First-principles data

| formula | symmetry | case | theory | result |
|---|---|---|---|---|
| tetragonal Al4FeMn | P4/mmm, tetragonal | - | SOGGA | density of states within about 0.4 eV of the Fermi level 0.524 states/eV per atom; spin polarisation near the Fermi level -44.45 %; largest spin moment on one atom 1.089 μB |
| tetragonal Al6Co4NbTa | I4/mmm, tetragonal | -0.5% (100) biaxial strain | BEEF-vdW | density of states within about 0.4 eV of the Fermi level 0.537 states/eV per atom; energy relative to the unstrained cell 0.695 meV/atom; mean in-plane stress, positive in tension -1.504 GPa |
| tetragonal Cu4Ni | I4/m, tetragonal | - | DFT (LDA) | density of states within about 0.4 eV of the Fermi level 0.490 states/eV per atom |
| tetragonal Co3FeS4 | I-42m, tetragonal | - | rVV10 | density of states within about 0.4 eV of the Fermi level 0.811 states/eV per atom; spin polarisation near the Fermi level 10.63 %; shear modulus (Hill average) 29.27 GPa; Young's modulus (Hill average) 73.44 GPa; highest zone-centre vibration of the computed cell 392.7 cm⁻¹; largest spin moment on one atom 0.480 μB |
| cubic AuS2 | Pa-3, cubic | - | DFT-PBEsol | density of states within about 0.4 eV of the Fermi level 0.428 states/eV per atom; elastic constant C11 62.34 GPa; elastic constant C12 100.6 GPa; elastic constant C44 22.45 GPa |
| cubic CZr2 | - | - | optB88-vdW | density of states within about 0.4 eV of the Fermi level 0.483 states/eV per atom |
| hexagonal PbS2 | P63mc, hexagonal | - | rev-vdW-DF2 | density of states within about 0.4 eV of the Fermi level 0.426 states/eV per atom |
| Ga4Al3N5AsP | Cm | - | DFT (r2SCAN) | density of states within about 0.4 eV of the Fermi level 0.051 states/eV per atom; energy of mixing from Ga4Al3N5P2 and Ga4Al3N5As2 in the Cm structure 1.841 meV/atom |
| tetragonal CuNb2 | P4/nmm, tetragonal | - | DFT (LDA) | density of states within about 0.4 eV of the Fermi level 0.772 states/eV per atom |
| RhInO4 | P21/c | - | LDA+U | density of states within about 0.4 eV of the Fermi level 0.648 states/eV per atom |
| tetragonal Ag2CuSc2 | I4/mmm, tetragonal | - | DFT-PBEsol | density of states within about 0.4 eV of the Fermi level 0.697 states/eV per atom; highest zone-centre vibration of the computed cell 242.8 cm⁻¹ |
| tetragonal ordered Sn0.375Ge0.625 | I-42m, tetragonal | - | HISS | density of states within about 0.4 eV of the Fermi level 0.362 states/eV per atom |